compound; symmetry; system; functional; remark; result; lab value
LuHO (lutetium oxyhydride); No. 62; temperature: 300, grain: 20, mass of: O, mass: 8.0; Boltzmann equation in r2SCAN, with O's mass set to 8; -; average lattice thermal conductivity at room temperature for a grain size of 20 nm (BTE, r2SCAN, atomic mass of one element modified) 4.50 W m-1 K-1; -
LaY3O6; Ia-3; -; DFT (r2SCAN); -; r2SCAN electronic dielectric constant 3.83; -
BeGeB2P4; No. 82; -; DFT (r2SCAN); -; "mass per unit volume 3.29 g/cm^3; E_hull (compound itself excluded from the hull) 85 meV per atom; E_coh 4.53 eV atom⁻¹"; -
PF3 (phosphorus trifluoride); No. 220; -; HSE06+D3; -; magnetization M 0.00 Bohr magnetons per atom; -
WMoS4; No. 59; temperature: 300, mass of: Mo, mass: 183.8; Boltzmann equation in r2SCAN+rVV10, with Mo's mass set to 183.8; -; "relative coherence contribution to the lattice thermal conductivity at room temperature (BTE, r2SCAN, one element's mass changed) 0.14 %; relative weight of four-phonon processes in the scattering of heat-conducting phonons at room temperature after changing the mass of one atomic species (r2SCAN Boltzmann transport) 2.8 %; mean free path above which phonons carry half of the heat at room temperature (Boltzmann transport equation, r²SCAN, altered mass for one element) 213.7 nm; BTE-calculated LTC along the a axis at room temperature using r2SCAN with one element assigned a different mass 119.78 W m-1 K-1; b-direction κph at room temperature from the Peierls–Boltzmann equation at the r²SCAN level, with one element assigned a different atomic mass 2.09 W m-1 K-1; lattice thermal conductivity along the c axis at room temperature (BTE, r2SCAN, one element's mass modified) 114.59 W m-1 K-1"; -
Ca3MgNi8O16; No. 6; -; DFT (r2SCAN); -; magnetization M 0.29 Bohr magnetons per atom; -
Ba3Ir2O9; No. 194; (21-30) face; DFT (r2SCAN); -; γ_surf 0.52 J m-2; -
TiCu3Si2; No. 129; -; DFT (r2SCAN); -; "mass per unit volume 6.35 g/cm^3; E_hull (compound itself excluded from the hull) 45 meV per atom; E_coh 4.56 eV atom⁻¹; electronic density of states at the Fermi level N(EF) 0.36 per eV per atom"; -
MgCd3Se4; No. 215; -; r2SCAN+rVV10; -; cell volume per atom 27.8 Å3/atom; -
Au2Al3; No. 164; (01-12) face; r2SCAN+rVV10; -; γ_surf 1.04 J m-2; -
MgNb2O4; Pnnm; -; r2SCAN, at 300 K with vibrations; -; V(300 K) from r2SCAN with phonon contributions 11.26 Å3/atom; -
FeNiB2; No. 109; -; DFT (r2SCAN); -; "mass per unit volume 7.04 g/cm^3; E_hull (compound itself excluded from the hull) 9 meV per atom; E_coh 5.68 eV atom⁻¹; electronic density of states at the Fermi level N(EF) 0.40 per eV per atom"; -
ScTe (scandium monotelluride); No. 166; -; r2SCAN+rVV10; -; "mass per unit volume 5.69 g/cm^3; E_hull (compound itself excluded from the hull) 13 meV per atom; E_coh 4.71 eV atom⁻¹; electronic density of states at the Fermi level N(EF) 0.72 per eV per atom"; ScTe (hexagonal, P63/mmc): density = 5.65 g/cm³ (298 K)
SrCaCr(PO4)2; No. 2; -; r2SCAN+U; -; "mass per unit volume 3.73 g/cm^3; E_hull (compound itself excluded from the hull) 34 meV per atom"; -
TiNbAlB6; No. 187; spin-orbit: if heavy; DFT (r2SCAN); -; "phonon-limited resistivity at room temperature along the most conductive direction (r2SCAN, with any spin-orbit correction) 12.19 μΩ-cm; ratio of worst-direction to best-direction resistivity in r2SCAN, after any SOC correction 2.07; phonon-limited electrical resistivity at 77 K from the Ziman formula 0.77 μΩ-cm; phonon-limited TCR at room temperature (r2SCAN, including any SOC correction) 0.492 % per K; τ_Drude (300 K, r2SCAN, SOC-corrected where applicable) 19.3 fs; r2SCAN plasma energy including any spin-orbit correction 4.15 eV"; -
Zr3Ni2AlN; Fd-3m; -; DFT (r2SCAN); -; magnetization M 0.00 Bohr magnetons per atom; -
half-Heusler TiCoAs; No. 216; temperature: 300, bands: hse06, carriers: holes, doping: 19; strained cells' levels (r2SCAN, without spin-orbit coupling); -; hole deformation potential 1.4 eV; -
ScTe2; No. 164; -; r2SCAN+D4; -; "signed spin polarisation of the current (majority +, minority −) 0.00 %; RMS Fermi velocity vF,rms 5.62 10⁵ m/s; plasma energy along the a direction 4.30 eV; unscreened plasma frequency along b 4.30 eV; c-axis plasma energy ħω_p 3.36 eV; min. plasma freq. over all directions 3.36 eV"; -
Sn2AsTe; No. 166; -; DFT (r2SCAN); -; cell volume per atom 27.5 Å3/atom; -
Mg2GaAlO5; No. 46; -; DFT (r2SCAN); without LO-TO splitting; maximum zone-center phonon frequency (no LO-TO splitting) 787 cm^-1; -
CsCl-type IrAl; -; spin-orbit: if heavy; derived from the Boltzmann equation for a metal (on r2SCAN's electron-phonon coupling, with PBEsol's spin-orbit correction); -; electron thermal conductivity ke at room temperature 163 W m-1 K-1; -
MgSeO4 (magnesium selenate); No. 63; -; hybrid DFT (HSE06); -; magnetization M 0.00 Bohr magnetons per atom; -
Pd3PtHg4; No. 139; -; DFT (r2SCAN); -; resistivity ρ at 300 K 5.0 μΩ-cm; -
RbLi2I2Br; No. 115; -; a symmetry test for polarity (on r2SCAN+rVV10's structure); -; theoretical polarization switching field 0 MV/cm; -
Ni3P (trinickel phosphide); No. 220; NSP calculation; DFT (r2SCAN); -; E_f -0.31 eV atom⁻¹; Ni3P (I-4): formation enthalpy = -50.2 kcal/mol (298 K)
Pb4Sn2TaSbO13; P21; -; DFT (r2SCAN); -; magnetization M 0.00 Bohr magnetons per atom; -
Zn2Pt2HfO8; No. 58; -; hybrid DFT (HSE06); -; calculated bandgap 2.86 eV; -
Ga2HfO5; No. 12; temperature: 300; DFT (r2SCAN); -; κph ∥ c (300 K, BTE, r2SCAN) 6.15 W m-1 K-1; -
In3GeO6; No. 36; -; DFT (r2SCAN); -; magnetization M 0.00 Bohr magnetons per atom; -
CdBeSe2; No. 122; (110) face; DFT (r2SCAN); -; γ_surf 0.43 J m-2; -
Sc3Rh4Al; No. 123; -; DFT-PBEsol; -; "mass per unit volume 7.75 g/cm^3; E_hull (compound itself excluded from the hull) 20 meV per atom; electronic density of states at the Fermi level N(EF) 0.27 per eV per atom"; -
Be2Mn2Al3Rh5Se16; No. 10; -; DFT (r2SCAN); -; magnetization M 0.00 Bohr magnetons per atom; -